We ran DFT-r2SCAN on chalcopyrite AgAlSe2 ([001] axis strained uniaxially by +1%) (remark: without LO-TO splitting) and found that its highest-frequency Γ mode without LO–TO splitting is 358 cm-1.
When hexagonal AgCuNi2O4 [P-6m2, #187] is calculated with DFT-PBEsol (remark: without LO-TO splitting), the highest-frequency Γ mode without LO–TO splitting is 666 cm-1.
When rhombohedral Ta2BeCo3 [R-3m, #166] (constrained to the Ta2BeNb3 lattice) is calculated with MACE-MPA-0 (machine-learned potential) (remark: without LO-TO splitting), the highest-frequency Γ mode without LO–TO splitting is 423 cm-1.
We ran vdW-DF2 on hexagonal Ca2InCuP2 [P-6m2, #187] (remark: doubtful: it relaxed to a cell whose proportions differ from the given one's by over 8%; without LO-TO splitting) and found that its highest-frequency Γ mode without LO–TO splitting is 249 cm-1.